α-cristobalite SiO$_{2}$(101) slab bearing 4.9 single silanols (≡Si-OH) per square nanometer of surface, band of the O-H stretch of weakly hydrogen-bonded OH bonded to Si (2 modes per cell) at the reacting site after the step O-H* + SiPh(OMe)3 → O-SiPh(OMe)2* + MeOH, 1.6 nm² supercell / r²SCAN+rVV10 (remark: the product may have lower forms) / mean length of the stretching bonds: 0.966 Å / Cartesian force constant between the bond's two atoms (along the bond): 48.1 eV/Å² / hydrogen-bond length from H to O: 2.44 Å
otherwise H-covered Si(110), band of the Si-H stretch of SiH bonded to three Si (one mode per cell) at the reacting site before the step SiH2Cl* → SiH* + HCl(g) (at two bonded surface atoms (Ge-SiH2Cl and Ge-H)), 1.3 nm² cell / PBEsol / mean length of the stretching bonds: 1.513 Å